First-principles data

Ta2Nb5Al (I4/mmm) by DFT-r2SCAN → principal EFG component Vzz at the Ta site 6.01 ×10²¹ V/m², η of the EFG at Ta 0.00, unsigned quadrupole coupling constant (QCC) of Ta 460 MHz, position of the highest-frequency peak in the tantalum NQR spectrum 98.7 MHz, principal EFG component Vzz at the Al site 0.25 ×10²¹ V/m², η of the EFG at Al 0.00